Simulation summary

With PBEsol, we obtain for tetragonal Ni6SiSb in P4/mmm a bulk modulus of 213 GPa. Calculations on monoclinic Li2AcAlTe3S in Cm with PBEsol yield a bulk modulus of 36 GPa. Calculations on monoclinic MnFeNi10 in C2/m with MACE-MPA-0 (machine-learned potential) yield a bulk modulus of 197 GPa. With PBEsol, we obtain for tetragonal BaCu2AlS4 in I-42m a bulk modulus of 67 GPa. With PBEsol, we obtain for tetragonal BaSc2O2 in I4/mmm a bulk modulus of 38 GPa. With PET-OMAD-S (machine-learned potential), we obtain for Ga5N2As2Sb in R3m a bulk modulus of 78 GPa. Calculations on monoclinic Ga3PAsSb in Cm with PET-OMAD-S (machine-learned potential) yield a bulk modulus of 61 GPa. With PBEsol, we obtain for rhombohedral LuIn3C6N12 in R3 a bulk modulus of 80 GPa.